Q: What does DFT (PBE) give for a Ti dopant on a Nb site in C15 NbCo2 (space group Fd-3m, #227) (site fraction 1/8)?
A: The density of states within about 0.4 eV of the Fermi energy is 1.569 states/eV per atom, the spin polarization near EF is -8.31 %, the total magnetic moment per cell is 4.62 μB and the highest spin magnetic moment among all atomic sites is 0.335 μB.

Q: What does DFT (PBEsol) give for a (110)-oriented TiVC2 surface (space group P4/mmm, #123) (thickness t = 10.5 Å)?
A: The average nearest-neighbor distance ⟨dNN⟩ is 2.040 angstrom, the film thickness measured between the outermost atomic centers is 8.484 angstrom and the shortest interatomic contact is 1.922 angstrom.

Measurements on In0.5Al0.5N (alloy, wurtzite, P63mc) find an optical gap of 2.56 eV (film, sputtered on sapphire, degenerate n-type 10^20-10^21 cm-3, Burstein-Moss shifted).
Task: estimate the DFT (PBE) result for a (11-20)-oriented ordered In0.5Al0.5N surface (space group P3m1, #156) (thickness t = 6.7 Å).
Answer: calculated lowest direct bandgap 1.103 eV

Q: What does PBE0@PBE give for In3Se2S (space group Cm, #8)?
A: The calculated band-gap energy is 1.65 eV.

Q: What does DFT (PBEsol) give for the (001) surface of ZrTiSi4 (space group P2/c) (8.5 Å film)?
A: The workfunction is 4.06 eV.

Q: What does hybrid DFT (HSE06) give for the (010) surface of Nb2WVO8 (space group Cmm2) (10.2 Å film) (remark: not the ground state; doubtful: this k-mesh is coarse for a metal)?
A: The workfunction is 4.27 eV.

Q: What does DFT (PBEsol) give for W (space group Im-3m)?
A: The density of states within about 0.4 eV of the Fermi energy is 0.469 states/eV per atom.

Task: estimate the DFT (PBE) result for a (11-20)-oriented GaAl2Sb3 surface (space group P3m1, #156) (thickness t = 6.5 Å) (remark: doubtful: it includes the strain energy of another functional's geometry).
Answer: surface energy σ 0.53 J m⁻²